DFT results

## W₃VCN (Imm2, No. 44), ε_biax = +1.5% in the (010) plane
PET-MAD-S 1.6 (machine-learned potential) results
remark: without LO-TO splitting
top optical phonon: 695 cm⁻¹

## SnGeSi₂O₈ (Cmmm, No. 65)
r2SCAN results
calculated band gap: 3.40 eV